Computed values

Nb2Sn2O7 in C2/m, holes
functional: r²SCAN + SOC
600 K Seebeck coefficient when doped to 1e+18 carriers per cubic centimeter: 607 uV/K
600 K Seebeck coefficient when doped to 1e+19 carriers per cubic centimeter: 409 uV/K
600 K Seebeck coefficient when doped to 1e+20 carriers per cubic centimeter: 219 uV/K
600 K Seebeck coefficient when doped to 1e+21 carriers per cubic centimeter: 77 uV/K

In4Pt4Y in P6_3/mmc
functional: r2SCAN
mean on-site force constant Φ_ii of Y: 119 N/m
mean on-site force constant Φ_ii of Pt: 110 N/m
mean on-site force constant Φ_ii of In: 121 N/m

MnCoP2O7 in P1
functional: r²SCAN+U and HSE06
ε_∞: 2.99
lattice contribution to the static dielectric constant: 6.29
optical index n: 1.73
optical anisotropy Δn: 0.022
sub-bandgap reflectance: 0.071
electronic polarizability volume: 11.7 Å³ per formula unit

InSb3S6 in P21/m
functional: r²SCAN and r²SCAN+rVV10
ε_∞: 7.63
lattice contribution to the static dielectric constant: 17.6
optical index n: 2.76
optical anisotropy Δn: 0.566
sub-bandgap reflectance: 0.219
electronic polarizability volume: 45.5 Å³ per formula unit